DFT results

| compound | case | method | remark | isotropic ³¹P hyperfine coupling constant [MHz] | ³¹P dipolar HFC A_dip (A∥ = A_iso + 2A_dip) [MHz] |
|---|---|---|---|---|---|
| GaP | sulfur–vacancy defect pair (S_P–V_Ga), charge -1, spin 1/2, about Cs symmetry, nucleus: P with 4 Ga at 2.36 to 2.41 Å, 3.98 Å from the atom with the most spin, mean of 2 alike | DD-PBE0 on HSE06 geometries | the isotropic part lacks core polarization | 30.2 | 15.3 |